Calculated properties

r2SCAN+rVV10 predicts that a (010)-oriented surface of Y<sub>2</sub>C<sub>2</sub>Te in Pnma, orthorhombic has a surface formation energy of 1.1 J/m^2.